Simulation summary

PBE run on ordered In0.5Ga0.25Al0.25As (Pmm2), biaxially strained by +1.5% in the (100) plane, cell otherwise fixed finished: theoretical band gap = 0.0 eV